CaAgPb2 (space group P4/nmm) / LDA / DOS within ~0.4 eV of EF 0.485 states/eV per atom
Co2Al3Si (space group Fd-3m), Pd_Co center, 1 out of 8 / PBEsol / DOS within ~0.4 eV of EF 0.381 states/eV per atom
Pd7Ni (space group Fm-3m), Ag_Ni center, 1 out of 4 / PBEsol (remark: doubtful) / DOS within ~0.4 eV of EF 1.568 states/eV per atom / net spin magnetization integrated over the cell 8.571 μ_B / maximum site-projected spin moment 0.985 μ_B
Ba3SnN (space group P63/mmc), neutral V_N center, cell size N_atoms = 30 / HSE06 / DOS within ~0.4 eV of EF 0.633 states/eV per atom
TaRhNi2 (space group Amm2), neutral V_Ni center (site 1 of 3), cell size N_atoms = 32 / r2SCAN+rVV10 / DOS within ~0.4 eV of EF 0.476 states/eV per atom
Zr2TiMoC4 (space group P-1), P substituting for C (next to 2 Mo, 1 Ti and 3 Zr), 1 in 16 / r2SCAN+SOC / DOS within ~0.4 eV of EF 0.286 states/eV per atom
Ir4W4PO19 (space group Cm) / HSE06 / DOS within ~0.4 eV of EF 0.230 states/eV per atom
VB3 (space group C2/m), neutral Vac_B center (3-fold site), cell size N_atoms = 24 / PBEsol / DOS within ~0.4 eV of EF 0.277 states/eV per atom
Sr5Al5Sn (space group P-6m2) / HSEsol (remark: doubtful) / DOS within ~0.4 eV of EF 0.307 states/eV per atom
Co2ZnGe (space group P4/mmm) / BEEF-vdW / DOS within ~0.4 eV of EF 0.604 states/eV per atom
AuAg2S2 (space group I4/mmm), N substituting for S, 1 in 10 / r2SCAN+D3(BJ) / DOS within ~0.4 eV of EF 0.254 states/eV per atom
LaCo2 (space group Fd-3m), Rh_Co center, Rh doping level: 25% / OFR2 / DOS within ~0.4 eV of EF 0.927 states/eV per atom / spin polarization P close to the Fermi level -37.44 % / net spin magnetization integrated over the cell 2.151 μ_B / maximum site-projected spin moment 0.939 μ_B
Fe2Co2PtNi3 (space group Pmm2) / vdW-DF-C09 / DOS within ~0.4 eV of EF 0.891 states/eV per atom / spin polarization P close to the Fermi level -47.50 % / maximum site-projected spin moment 2.852 μ_B
Ti2Pt2Pd (space group P4/mbm), Ir_Pt center, 1 out of 12 / LDA / DOS within ~0.4 eV of EF 0.739 states/eV per atom
Hf5Nb3CN7 (space group Pm), neutral Nb vacancy (site 3 of 3), 32-atom cell / PBEsol / DOS within ~0.4 eV of EF 0.292 states/eV per atom
Ta3Nb2C2N3 (space group P3m1), Zr_Ta center (site 1 of 3), 1 out of 12 / SOGGA11 / DOS within ~0.4 eV of EF 0.459 states/eV per atom
SrPtCuZn (space group R3m) / HSE06 (remark: doubtful) / DOS within ~0.4 eV of EF 0.311 states/eV per atom
B8 AlP / WC (remark: doubtful) / DOS within ~0.4 eV of EF 0.201 states/eV per atom
Mo3Ni (space group Pm-3n), Co substituting for Ni, 1 in 8 / HSE06 / DOS within ~0.4 eV of EF 0.784 states/eV per atom
Ti2Ag (space group I4/mmm), Sn_Ti center, 1 out of 18 / r2SCAN / DOS within ~0.4 eV of EF 0.733 states/eV per atom
HfTiV2Se8, neutral Vac_Se center (next to 2 Hf and 1 V) in a sheet, cell size N_atoms = 36 / BEEF-vdW / DOS within ~0.4 eV of EF 0.460 states/eV per atom / spin polarization P close to the Fermi level 44.03 % / maximum site-projected spin moment 1.332 μ_B
NbW2S5Te (space group Cm), As substituting for S (site 2 of 5), 6.67% As / HSEsol / DOS within ~0.4 eV of EF 0.332 states/eV per atom
PtAg5 (space group P4/mmm) / LDA / DOS within ~0.4 eV of EF 0.393 states/eV per atom
CoCuAgAl2 (space group Cmcm) / PBEsol+SOC / DOS within ~0.4 eV of EF 0.761 states/eV per atom / maximum site-projected spin moment 1.634 μ_B / magnitude of the largest atomic orbital magnetic moment 0.114 μ_B
Mg5Au6Ga (space group C2/m), neutral Mg-on-Au antisite (next to 6 Au, 1 Ga and 7 Mg), 24-atom cell / HSE06 (remark: doubtful) / DOS within ~0.4 eV of EF 0.261 states/eV per atom
Ca6YSe8 (space group Fm-3m) / PBEsol / DOS within ~0.4 eV of EF 0.378 states/eV per atom
RuNi4Pd (space group P4/mmm) / LDA (VWN) / DOS within ~0.4 eV of EF 1.699 states/eV per atom / spin polarization P close to the Fermi level -17.06 % / maximum site-projected spin moment 0.410 μ_B
TaNbWCo9 (space group C2), Ti_Nb center, 1 out of 4 / HSE06 / DOS within ~0.4 eV of EF 0.453 states/eV per atom
LaNi4Zn8 (space group C2/m), Mg_Zn center (10-fold site), 1 out of 16 / PBEsol / DOS within ~0.4 eV of EF 0.563 states/eV per atom
Ir5Pd (space group P-3m1) / SCAN / DOS within ~0.4 eV of EF 0.897 states/eV per atom
Ni4Cu3Al7 (space group Amm2), Ge_Al center (site 2 of 7), Ge doping level: 14.3% / PBEsol / DOS within ~0.4 eV of EF 0.302 states/eV per atom
Ti5Ru4Ga (space group P4/mmm) / r2SCAN-L / DOS within ~0.4 eV of EF 0.602 states/eV per atom